Simulation summary

DFT (r2SCAN) gives Li7MnTa8O24 (C2/m) a shear modulus of 50 GPa and a Young's modulus of 132 GPa.